{"compound": "GeNa2Si", "space_group": "C2/c", "method": "HSE", "calculated lowest direct bandgap [eV]": 1.47}
{"compound": "F4Mn", "space_group": "P-1", "method": "r²SCAN+U", "calculated E_gap [eV]": 0.00}
{"compound": "B2O5V2", "space_group": "P-1", "method": "r²SCAN+U", "magnetic moment per atom [μ_B/atom]": 0.00}
{"compound": "Ba2O6PdW", "space_group": "Fm-3m", "method": "r²SCAN+U", "calculated density [g/cm^3]": 7.77}
{"compound": "CrF6KNi", "space_group": "Imma", "method": "r²SCAN+U", "average volume per atom [Å3/atom]": 14.7}
{"compound": "Br6Cs2W", "space_group": "I4/mmm", "method": "HSE", "calculated E_gap [eV]": 1.16}
{"compound": "Fe2O3", "space_group": "Cc", "method": "GGA-PBE", "calculated lowest direct bandgap [eV]": 1.20, "expt.": "Fe2O3 (corundum, R-3c): smallest direct gap = 2.58 eV (photoelectrochemical spectral response)"}
{"compound": "inverse weberite MnFeF5·2H2O", "method": "r²SCAN+U", "maximum magnetic moment on an individual atom [μ_B]": 4.24, "saturation magnetisation μ_0M_s [T]": 0.00, "lowest energy among non-FM spin configurations, referenced to FM [meV per magnetic atom]": -64, "expt.": "saturation moment per atom = 0.192 μB (powder, spontaneous moment, low temperature, magnetization); MnFeF5(H2O)2 (phase not stated): ordered moment = 4.93 μB (for Mn, 1.5 K, Mn2+, neutron powder diffraction)"}
{"compound": "Fe3Ge2", "space_group": "R-3m", "method": "GGA-PBE", "maximum magnetic moment on an individual atom [μ_B]": 1.77, "saturation magnetisation μ_0M_s [T]": 0.87, "abs(P(E_F)) [%]": 36, "lowest energy among non-FM spin configurations, referenced to FM [meV per magnetic atom]": 2, "expt.": "Fe1.5Ge (alloy, Ni2In type, P63/mmc): saturation moment per atom = 0.84 μB"}
{"compound": "Cl4MgNi", "space_group": "R-3m", "method": "r²SCAN+U", "calculated density [g/cm^3]": 2.81, "energy relative to competing phases [meV/atom]": 7}
{"compound": "Cl7CsMo2", "space_group": "P21/m", "method": "r²SCAN", "average volume per atom [Å3/atom]": 28.6}
{"compound": "B6BaCo12", "space_group": "R-3m", "system": "compare: mixture", "method": "GGA-PBE", "V_atom (PBE) [Å3/atom]": 10.35, "GGA-PBE formation energy E_form [eV/atom]": -0.239, "highest PBE-calculated magnetic moment on any atom [μ_B]": 0.91}
{"compound": "O6Sr2TaTl", "space_group": "C2/m", "method": "r²SCANh", "magnetic moment per atom [μ_B/atom]": 0.00}
{"compound": "Ca3Ge8K2", "space_group": "Pm", "method": "r²SCAN", "average volume per atom [Å3/atom]": 27.2}
{"compound": "F7FeIrK", "space_group": "Imma", "method": "r²SCAN", "magnetic moment per atom [μ_B/atom]": 0.00}
{"compound": "Ba2O6TaTl", "space_group": "Fm-3m", "method": "r²SCAN", "calculated density [g/cm^3]": 8.37, "energy relative to competing phases [meV/atom]": -35, "E_coh [eV/atom]": 5.77}
{"compound": "VP2O7", "space_group": "P21", "system": "element: Li", "method": "r²SCAN+U", "mean binding energy of lithium in the interstices [eV/atom]": 3.87, "average Li insertion potential vs. Li metal [V]": 3.87, "volume expansion upon Li insertion [%]": 3.3, "decomposition energy after filling with lithium (negative if stable) [meV/atom]": -27, "V_avg for Li intercalation [V]": 3.87}
{"compound": "Cs2SnBi2", "space_group": "Ibam", "method": "HSE", "formation energy from the elements [eV/atom]": -0.39}
{"compound": "FeMnP", "space_group": "Pm", "method": "r²SCAN", "magnetic moment per atom [μ_B/atom]": 0.00}
{"compound": "Ga2Mg2O5", "space_group": "C2/m", "method": "r²SCAN", "calculated density [g/cm^3]": 4.92, "energy relative to competing phases [meV/atom]": 41, "E_coh [eV/atom]": 5.06}
{"compound": "CeIr2Sn2", "space_group": "P4/nmm", "method": "r²SCAN", "Young's modulus E [GPa]": 100}
{"compound": "H2MgO4Pd", "space_group": "Pm", "method": "HSE06+D3", "formation energy from the elements [eV/atom]": -1.25}
{"compound": "CuF6Mo", "space_group": "P-1", "method": "r²SCAN+U", "maximum magnetic moment on an individual atom [μ_B]": 1.06, "saturation magnetisation μ_0M_s [T]": 0.11}
{"compound": "Si4O7(OH)2", "space_group": "C2/c", "method": "r²SCAN+rVV10", "formation energy from the elements [eV/atom]": -2.62}